First-principles data

monoclinic VSiO3 in C2/c was studied in PBEsol (remark: not the ground state), where its average volume per atom equals 10.4 A^3/atom. Within TM, a neutral silver-on-nickel antisite defect in orthorhombic ZnAgNi2F8 in Cmmm (24-atom cell) (remark: not the ground state) is found to have a M_tot per cell of 4.029 Bohr magnetons and a largest atomic spin magnetic moment of 1.659 Bohr magnetons. the (010) orthorhombic Mo8W3Nb surface in Cmmm (9.4 Å film) was studied in r²SCAN, where its specific surface energy equals 3.64 J/m². Within HSE06, pyrite-type GeN2 is found to have a computed largest spacing between adjacent energy levels near the Fermi level of 4.027 eV and a computed electronic gap between occupied and empty levels of 4.027 eV. A neutral Ge-on-S antisite (site 3 of 3) in a sheet of InGeS3 (30-atom cell, from the pure elements) was studied in r²SCAN, where its defect formation energy equals 2.39 eV. Within PBEsol, substitutional silver on the sodium site in tetragonal Na2K2SeTe in P4mm (1 in 8) is found to have an energy of substitution of 1.26 eV. orthorhombic SnZn2SiN4 in Pmn21 was studied in r²SCAN, where its average volume per atom equals 11.7 A^3/atom. Within LDA, cubic Ag2YLa in Fm-3m (remark: doubtful: it includes the strain energy of another functional's geometry) is found to have a formation enthalpy of -0.27 eV per atom.